rhombohedral ordered VNbMo0.5W0.5P3 (R3) | RPA@r2SCAN | mixing enthalpy with respect to R3 VNbMoP3 and R3 VNbWP3: -3.780 meV/atom